InGaZnO$_{4}$ (IGZO) (space group P2/m), complex formed by a zinc-on-gallium antisite defect and the gallium vacancy, ordered cations, spin moment of 0 μB in the -2 charge state and 1 μB in the -3 charge state, with the -2 state in a metastable geometry / DD-r2SCAN (remark: one charge is never the lowest (negative U); may be a broken-symmetry spin state; the pair isn't bound at some charges; the carrier's state changes on the way, so the curve is extrapolated; the carrier changes its orbital on the way; such barriers missed their lab check, and real ones can be far lower) / Marcus barrier for electron capture in charge state -2 0.10 eV
hexagonal gallium nitride, tantalum interstitial defect, net magnetization 0 μB (q = +3), 1 μB (q = +2) / DFT-HSE06 (remark: the same atoms are lower as another defect; such barriers missed their lab check, and real ones can be far lower) / Marcus barrier for electron capture in charge state +3 0.05 eV / hole capture barrier E$_{b}$ (classical, CCD, initial charge state q = +2) 2.33 eV / Marcus barrier for valence-band hole capture by the +2 charge state 0.98 eV
bixbyite indium oxide (space group Ia$\bar{3}$), complex formed by a fluorine-for-oxygen substitution and the indium vacancy, In site, CN = 6 (O), d$_{avg}$ = 2.19 Å, M = 1 μB (q = -1), 0 μB (q = -2) / DFT-r2SCAN (remark: one charge is never the lowest (negative U); the host also self-traps holes; such barriers missed their lab check, and real ones can be far lower) / Marcus barrier for valence-band hole capture by the -2 charge state 0.04 eV
4H-SiC (space group P63mc), B on C's site next to Mg on Si's site, on the hexagonal site of Si and the quasi-cubic site of C, net spin 1 μB at charge 0 and 0 μB at charge -1 / HISS (remark: one charge is never the lowest (negative U); such barriers missed their lab check, and real ones can be far lower) / Marcus barrier for valence-band hole capture by the -1 charge state 0.10 eV
rutile tin dioxide (space group P4$_{2}$/mnm), aluminum-for-tin substitution, net magnetization 2 μB (q = +1), 1 μB (q = 0) / DFT-HSE06 (remark: the carrier moves to other atoms on the way, and a lower barrier may exist; from an extrapolated curve; such barriers missed their lab check, and real ones can be far lower) / Marcus barrier for electron capture in charge state +1 0.50 eV
anatase titanium dioxide (space group I4$_{1}$/amd), manganese-for-titanium substitution, net magnetization 3 μB (q = 0), 4 μB (q = -1) / DFT-r2SCAN (remark: the host also self-traps holes; from an extrapolated curve; such barriers missed their lab check, and real ones can be far lower) / Marcus barrier for valence-band hole capture by the -1 charge state 0.48 eV
β-Si3N4 (space group P63/m), Al on Si's site next to C on Si's site, net spin 0 μB at charge -1 and 1 μB at charge -2 / DFT-r2SCAN (remark: the pair isn't bound at some charges; from an extrapolated curve; such barriers missed their lab check, and real ones can be far lower) / Marcus barrier for electron capture in charge state -1 0.03 eV / Marcus barrier for valence-band hole capture by the -2 charge state 0.76 eV
ordered Hf$_{0.5}$Zr$_{0.5}$O$_{2}$ (space group Pc), complex formed by a carbon-for-oxygen substitution and a hydrogen interstitial defect, 2Hf+2Zr-coordinated O site (mean 2.19 Å), net spin polarization 1 μB in the -2 charge state and 0 μB in the -3 charge state, -2 state taken in its metastable configuration / DFT-HSE06 (remark: one charge is never the lowest (negative U); the host also self-traps holes; such barriers missed their lab check, and real ones can be far lower) / Marcus barrier for valence-band hole capture by the -3 charge state 1.01 eV
alpha-quartz silica, complex formed by an aluminum-for-silicon substitution and a zirconium-for-silicon substitution, net magnetization 2 μB (q = +1), 1 μB (q = 0), metastable geometry for q = 0 / DD-r2SCAN (remark: it has rearranged away from the named sites; the same atoms are lower as another defect; the carrier changes its orbital on the way; one vibration describes it poorly; such barriers missed their lab check, and real ones can be far lower) / Marcus barrier for valence-band hole capture by the 0 charge state 0.00 eV
cubic yttrium oxide, zinc-for-yttrium substitution, Y site, CN = 6 (O), d$_{avg}$ = 2.28 Å, M = 0 μB (q = -1), 1 μB (q = -2) / DFT-HSE06 (remark: it has rearranged away from the named sites; one charge is never the lowest (negative U); one vibration describes it poorly; the host also self-traps holes; from an extrapolated curve; such barriers missed their lab check, and real ones can be far lower) / Marcus barrier for valence-band hole capture by the -2 charge state 2.21 eV
zinc-blende GaAs (space group F-43m), interstitial As, net spin 0 μB at charge +1 and 1 μB at charge 0, in a metastable form at charge +1 / HISS (remark: other motions may carry the capture; such barriers missed their lab check, and real ones can be far lower) / Marcus barrier for electron capture in charge state +1 1.15 eV
MgO (space group Fm-3m), Os on Mg's site, net spin 2 μB at charge +2 and 1 μB at charge +1 / DFT-HSE06 (remark: the carrier changes its orbital on the way; such barriers missed their lab check, and real ones can be far lower) / Marcus barrier for electron capture in charge state +2 1.76 eV / Marcus barrier for valence-band hole capture by the +1 charge state 0.38 eV
zinc blende Si$_{0.5}$Ge$_{0.5}$, complex formed by a gallium-for-silicon substitution and the germanium vacancy, atomically ordered alloy, net magnetization 1 μB/cell (q = 0), 2 μB/cell (q = -1) / DFT-HSE06 (remark: the same atoms are lower as another defect; the spin is unsure; the carrier changes its orbital on the way; such barriers missed their lab check, and real ones can be far lower) / Marcus barrier for electron capture in charge state 0 0.35 eV / Marcus barrier for valence-band hole capture by the -1 charge state 0.09 eV
beta-gallium oxide (space group C2/m), oxygen self-interstitial, net magnetization 0 μB (q = 0), 1 μB (q = -1), metastable geometry for q = 0 / DD-r2SCAN (remark: a lower electronic state was found; one charge is never the lowest (negative U); one vibration describes it poorly; other motions may carry the capture; the host also self-traps holes; from an extrapolated curve; such barriers missed their lab check, and real ones can be far lower) / Marcus barrier for valence-band hole capture by the -1 charge state 0.00 eV
monoclinic HfO2 (space group P21/c), Si on Hf's site next to a vacancy of O, on the O site with 3 Hf neighbours at a mean 2.08 Å, net spin 0 μB at charge +2 and 1 μB at charge +1 / DFT-HSE06 (remark: one charge is never the lowest (negative U); such barriers missed their lab check, and real ones can be far lower) / Marcus barrier for electron capture in charge state +2 0.00 eV
diamond-cubic Ge (space group Fd-3m), B on Ge's site next to N on Ge's site, net spin 0 μB at charge 0 and 1 μB at charge -1 / HISS (remark: the pair isn't bound at some charges; such barriers missed their lab check, and real ones can be far lower) / Marcus barrier for electron capture in charge state 0 0.10 eV / Marcus barrier for valence-band hole capture by the -1 charge state 1.24 eV
BN (boron nitride) (space group F$\bar{4}$3m), boron-on-nitrogen antisite defect, net magnetization 0 μB (q = +4), 1 μB (q = +3) / HISS (remark: one charge is never the lowest (negative U); an unsure charge correction; such barriers missed their lab check, and real ones can be far lower) / Marcus barrier for electron capture in charge state +4 1.75 eV / hole capture barrier E$_{b}$ (classical, CCD, initial charge state q = +3) 0.09 eV / Marcus barrier for valence-band hole capture by the +3 charge state 0.06 eV
diamond cubic Si (space group Fd-3m), Pt on Si's site next to Te on Si's site, net spin 0 μB at charge +2 and 1 μB at charge +1 / DFT-HSE06 (remark: such barriers missed their lab check, and real ones can be far lower) / Marcus barrier for electron capture in charge state +2 1.03 eV / hole capture barrier E$_{b}$ (classical, CCD, initial charge state q = +1) 0.02 eV / Marcus barrier for valence-band hole capture by the +1 charge state 0.02 eV
cubic indium phosphide (space group F$\bar{4}$3m), germanium-for-phosphorus substitution, net magnetization 1 μB (q = 0), 0 μB (q = -1) / HISS (remark: from an extrapolated curve; such barriers missed their lab check, and real ones can be far lower) / Marcus barrier for electron capture in charge state 0 1.10 eV / hole capture barrier E$_{b}$ (classical, CCD, initial charge state q = -1) 0.04 eV / Marcus barrier for valence-band hole capture by the -1 charge state 0.01 eV
zinc-blende GaP (space group F-43m), vanadium (V, which isn't a vacancy) on Ga's site, net spin 2 μB at charge 0 and 3 μB at charge -1 / HISS (remark: such barriers missed their lab check, and real ones can be far lower) / Marcus barrier for electron capture in charge state 0 0.57 eV / Marcus barrier for valence-band hole capture by the -1 charge state 2.40 eV
zinc blende ZnSe (space group F$\bar{4}$3m), copper-for-zinc substitution, net magnetization 1 μB (q = 0), 0 μB (q = -1) / DD-r2SCAN (remark: such barriers missed their lab check, and real ones can be far lower) / Marcus barrier for valence-band hole capture by the -1 charge state 0.55 eV
wurtzite zinc oxide (space group P6$_{3}$mc), complex formed by a copper-for-zinc substitution and the zinc vacancy, net magnetization 4 μB (q = +1), 3 μB (q = 0) / DFT-r2SCAN (remark: the spin is unsure; one charge would lose its carrier to a band; such barriers missed their lab check, and real ones can be far lower) / Marcus barrier for electron capture in charge state +1 1.46 eV / hole capture barrier E$_{b}$ (classical, CCD, initial charge state q = 0) 0.15 eV / Marcus barrier for valence-band hole capture by the 0 charge state 0.14 eV
zinc-blende CdTe (space group F-43m), Sb on Cd's site, net spin 0 μB at charge +1 and 1 μB at charge 0 / DFT-HSE06 (remark: other motions may carry the capture; one vibration describes it poorly; from an extrapolated curve; such barriers missed their lab check, and real ones can be far lower) / Marcus barrier for valence-band hole capture by the 0 charge state 0.14 eV
alpha-quartz germanium dioxide (space group P3$_{1}$21), nitrogen-for-oxygen substitution, net magnetization 1 μB (q = +2), 2 μB (q = +1), metastable geometry for q = +1 / DFT-r2SCAN (remark: it has rearranged away from the named sites; the same atoms are lower as another defect; a lower electronic state was found; the carrier changes its orbital on the way; such barriers missed their lab check, and real ones can be far lower) / Marcus barrier for electron capture in charge state +2 0.10 eV / hole capture barrier E$_{b}$ (classical, CCD, initial charge state q = +1) 0.00 eV / Marcus barrier for valence-band hole capture by the +1 charge state 0.00 eV